Task: estimate the B3LYP-D4/C-PCM result for the third transition state in the aqueous cleavage of the Si-P bond of SiF3-PH2 (a cluster model of phosphorus-doped silicon) by water (3 further explicit waters, in pure water, associative path; at this point: 2 H transfers).
Answer: d(Si–P) for the bond to the leaving group 2.290 Å and magnitude of the imaginary wavenumber 1088 cm^-1